First-principles data

- SnTaSe₂ (P-6m2): v2-sregTM density of states within about 0.2 eV of the Fermi level 0.411 states/eV per atom, mean Fermi velocity 5.223 10⁵ m/s
- MnKSe₂ (I-4m2): DFT-PBEsol density 4.129 g/cm³, mean distance to the nearest neighbour 2.640 Å, lattice constant a 3.879 Å, mean distance from the Se site to its 2 nearest neighbours 2.396 Å
- Ti2NiAg (P4/mmm), on the lattice of Sc2NiAg: HSE12s calculated band gap 0.00 eV
- GaIn₆P₄As₃ (R3m): r2SCAN+rVV10 volume 25.8 Å³ per atom
- MgCs₂I₃Cl (Immm): DFT-PBEsol transverse speed of sound in a polycrystal 1.169 km/s, elastic Debye temperature 114.2 K
- Sc5AlN6 (Cmmm): mTASK hole mass (harmonic mean over directions) 0.338 m_e
- cubic spinel V₂ZnO₄: r2SCAN+rVV10 (remark: not the ground state) magnetic moment 0.57 μB per atom
- WHf₂N₃ (I4/mmm): SevenNet-l3i5 (machine-learned potential) lowest optical phonon at the zone centre (negative if imaginary) -192.7 cm⁻¹